Computed values

[PBEsol] Ga1 Pd1 Ru1 Zn1 (F-43m, no. 216), (110) surface plane, 4.2 Å thick: density of states N(E) averaged over approximately EF ± 0.2 eV = 0.892 states/eV per atom
[AM05] Co3 Ni1 Pt4 (I4/mmm, no. 139), (100) surface plane, 9.4 Å thick: density of states N(E) averaged over approximately EF ± 0.2 eV = 1.441 states/eV per atom, spin polarization around the Fermi energy = -67.79 %, highest spin magnetic moment among all atomic sites = 2.071 μ_B
[PBEsol] C1 Hf2 Sb1 (P63/mmc, no. 194), (11-20) surface plane, 5.1 Å thick: density of states N(E) averaged over approximately EF ± 0.2 eV = 0.574 states/eV per atom
[PBEsol+SOC] BaPt2Al2 (P4/nmm), (100) surface, 6.6 Å film (remark: doubtful): density of states N(E) averaged over approximately EF ± 0.2 eV = 0.430 states/eV per atom
[PBEsol+D3(BJ)] Au2 Zn3 (P-3m1, no. 164), (11-20) surface plane, 8.6 Å thick (remark: doubtful): density of states N(E) averaged over approximately EF ± 0.2 eV = 0.311 states/eV per atom
[rev-vdW-DF2] vanadium(III) chloride (VCl3) (R-3, no. 148), sheet, 1L: density of states N(E) averaged over approximately EF ± 0.2 eV = 0.992 states/eV per atom, spin polarization around the Fermi energy = 100 %, highest spin magnetic moment among all atomic sites = 1.843 μ_B
[LDA] ordered MgZr0.5Ti0.5 (P4mm, no. 99), (110) surface plane, 6.3 Å thick: density of states N(E) averaged over approximately EF ± 0.2 eV = 1.462 states/eV per atom
[r2SCAN] Cu1 Ni1 Sc1 (I4mm, no. 107), (110) surface plane, 4.5 Å thick (remark: doubtful): density of states N(E) averaged over approximately EF ± 0.2 eV = 0.513 states/eV per atom
[PBEsol+D3] Ag2 Sn1 (I4/mmm, no. 139), (100) surface plane, 7.3 Å thick: density of states N(E) averaged over approximately EF ± 0.2 eV = 0.400 states/eV per atom
[MS-B86bl] VMo2B2 (P4/mbm), (101) surface, 9.6 Å film: density of states N(E) averaged over approximately EF ± 0.2 eV = 0.516 states/eV per atom
[r²SCAN+D3(BJ)] Mn2 Nb1 S6 (C2/m, no. 12): density of states N(E) averaged over approximately EF ± 0.2 eV = 0.324 states/eV per atom, spin polarization around the Fermi energy = -62.98 %, highest spin magnetic moment among all atomic sites = 2.869 μ_B
[r2SCAN] Ag2 Al1 Ga1 Y1 (P4/nmm, no. 129): density of states N(E) averaged over approximately EF ± 0.2 eV = 0.502 states/eV per atom
[BEEF-vdW] Al2 In4 Sr3 (C2/m, no. 12), (010) surface plane, 9.7 Å thick: density of states N(E) averaged over approximately EF ± 0.2 eV = 0.651 states/eV per atom
[HSEsol] Ag4 Pd3 (Immm, no. 71), (100) surface plane, 4.2 Å thick (remark: doubtful): density of states N(E) averaged over approximately EF ± 0.2 eV = 0.310 states/eV per atom
[PBEsol] Ni1 Pt3 (R-3m, no. 166), (11-20) surface plane, 8.2 Å thick: density of states N(E) averaged over approximately EF ± 0.2 eV = 1.885 states/eV per atom, spin polarization around the Fermi energy = -27.93 %, highest spin magnetic moment among all atomic sites = 0.895 μ_B
[HSEsol] Ag1 In1 Ti1 Zn1 (P4mm, no. 99), (110) surface plane, 4.2 Å thick: density of states N(E) averaged over approximately EF ± 0.2 eV = 0.708 states/eV per atom
[HISS] Co5 Ga6 Ni1 (Cmmm, no. 65), (010) surface plane, 12.0 Å thick: density of states N(E) averaged over approximately EF ± 0.2 eV = 0.183 states/eV per atom, spin polarization around the Fermi energy = 24.35 %, highest spin magnetic moment among all atomic sites = 1.807 μ_B
[rev-vdW-DF2] Ti2Co2Pd (P4/mbm): density of states N(E) averaged over approximately EF ± 0.2 eV = 0.930 states/eV per atom
[TM] Nb2 Ta5, (101) film, approximately 10 Å thick, {710} in cubic notation, with tungsten replacing the outermost tantalum: density of states N(E) averaged over approximately EF ± 0.2 eV = 1.038 states/eV per atom
[r2SCAN] Sb2 Ti5 Zn1 (I4/mcm, no. 140), (101) surface plane, 4.6 Å thick: density of states N(E) averaged over approximately EF ± 0.2 eV = 1.185 states/eV per atom
[HSE06] Ru1 Ta5 (P4/mmm, no. 123), (110) surface plane, 4.5 Å thick: density of states N(E) averaged over approximately EF ± 0.2 eV = 0.793 states/eV per atom
[r2SCAN] Hf1 N4 Ti4 (I4/m, no. 87), (001) surface plane, 8.4 Å thick: density of states N(E) averaged over approximately EF ± 0.2 eV = 0.453 states/eV per atom
[HSE06] NiTe (R3m), (11-20) surface, 5.2 Å film: density of states N(E) averaged over approximately EF ± 0.2 eV = 0.367 states/eV per atom
[rev-vdW-DF2] Ti2TaNbN4 (I4/mmm), (100) surface, 10.8 Å film: density of states N(E) averaged over approximately EF ± 0.2 eV = 0.451 states/eV per atom